When lead incorporated on the silver sublattice in Pt2AgB (P21/m) (1 in 8) is calculated with r2SCAN meta-GGA, the unit-cell edge length a is 2.897 Å, the lattice constant b is 5.591 Å, the c is 7.115 Å, the ⟨dNN⟩ (dopant site, 13-fold coordination) is 2.995 Å and the atomic volume change ΔΩ/Ω0 is 2.001 %.
When ordered Hf0.25Zr0.25Ti0.5S2 (C2/m) is calculated with rVV10 (remark: doubtful: the gap is so narrow that the bands may be inverted), the harmonic mean of the directional hole effective masses is 0.595 m₀.
We ran GGA-PBEsol on tin incorporated on the aluminum sublattice in A15 V3Al (1 in 8) and found that its substitutional energy is 0.06 eV.
We ran HISS on a neutral gallium monovacancy (9-fold site) in Mg2Ga5 (I4/mmm) (28-atom cell) and found that its N(E) within ~0.4 eV of EF is 0.280 states/eV per atom.
When the (11-20) surface of La2RuSi (R3m) (6.3 Å film) is calculated with HSE06 hybrid DFT (remark: doubtful: it includes the strain energy of another functional's geometry), the specific surface energy is 0.94 J/m^2.
We ran r2SCAN meta-GGA on Mg2CdY3PtCu2 (Amm2) and found that its density ρ is 6.479 g/cc, its mean nearest-neighbour (NN) spacing is 2.824 Å, its unit-cell edge length a is 4.103 Å, its lattice constant b is 12.66 Å, its c is 7.398 Å and its average distance from Mg to its 12 nearest neighbors is 3.102 Å.
When arsenic incorporated on the indium sublattice in corundum-type indium oxide (R-3c) (1 in 12) is calculated with r2SCAN meta-GGA, the substitutional energy is 3.05 eV.
When FePt4 (I4/m) is calculated with DFT-LDA, the magnetic moment is 0.73 μB/atom.
When a neutral nitrogen monovacancy (site 4 of 8) in ordered Sn0.5Si2.5N4 (Pm) (28-atom cell, from the pure elements) is calculated with GGA-PBEsol, the defect formation energy is 1.64 eV.
We ran MACE-MPA-0+D3(BJ) (machine-learned potential) on a (10-10) slab of ordered In0.5Ga0.5O (R-3m) (4.3 Å film) and found that its specific surface energy is 1.05 J/m^2.
When BaCo2N2 (I4/mcm) is calculated with HSE06 hybrid DFT, the N(E) within ~0.2 eV of EF is 0.129 states/eV per atom.
When a neutral native indium interstitial in Ir3In7 (Im-3m) (40-atom cell) is calculated with LDA (VWN) (remark: doubtful), the M_tot per cell is 0.000 Bohr magnetons and the max. atomic spin moment ms is 0.000 Bohr magnetons.
We ran rev-vdW-DF2 on OsHBr2Cl4 (C2/m) and found that its volume is 24.2 Å^3/atom.
We ran r2SCAN meta-GGA on calcium incorporated on the yttrium sublattice in YZrCo2 (P4/mmm) (1 in 8) and found that its N(E) within ~0.4 eV of EF is 0.471 states/eV per atom, its spin polarisation near the Fermi level is 30.36 %, its M_tot per cell is 9.983 Bohr magnetons and its max. atomic spin moment ms is 1.358 Bohr magnetons.
We ran GGA-PBEsol on Ti4O5 (I4/m) and found that its N(E) within ~0.4 eV of EF is 0.479 states/eV per atom.
When a (001) slab of Y2AgSe (Cmcm) (6.2 Å film) is calculated with GGA-PBEsol, the specific surface energy is 1.13 J/m^2.
When Ni5Al (Pmmn) is calculated with HSE06 hybrid DFT, the magnetic moment is 0.52 μB/atom.
We ran HISS on a two-dimensional (2D) nanosheet of ordered Zr0.5Ti0.5SeTe (Pm) (1 layer) (remark: doubtful) and found that its N(E) within ~0.2 eV of EF is 0.095 states/eV per atom.
We ran vdW-DF3-opt1 on a (010) slab of CsRb2LaF6 (C2/m) (7.0 Å film) (remark: doubtful: it includes the strain energy of another functional's geometry) and found that its specific surface energy is 0.22 J/m^2.
When Co substituting for Fe in MnFe2Ga3 (Cmmm) (1 in 12) is calculated with SevenNet-0 (machine-learned potential), the substitutional energy is -0.09 eV.
We ran r2SCAN meta-GGA on a (100) slab of V5W2Cr (I4/mmm) (8.5 Å film) and found that its calculated bandgap is 0.00 eV.
When a neutral Ir vacancy in Ir2RhAl3 (P4/mmm) (24-atom cell) is calculated with vdW-DF, the N(E) within ~0.4 eV of EF is 0.281 states/eV per atom.
We ran r2SCAN meta-GGA on phosphorus incorporated on the selenium sublattice in ordered ScSe0.5S0.5 (P63/mmc) (1 in 8) and found that its unit-cell edge length a is 3.717 Å, its c is 12.60 Å, its ⟨dNN⟩ (dopant site, 6-fold coordination) is 2.672 Å and its atomic volume change ΔΩ/Ω0 is -0.383 %.
We ran r2SCAN meta-GGA on a (110) slab of La2Rh2Ga (Cmce) (7.6 Å film) and found that its mean nearest-neighbour (NN) spacing is 2.557 Å, its slab thickness d between the centres of the outermost atoms is 6.790 Å and its shortest interatomic distance is 2.446 Å.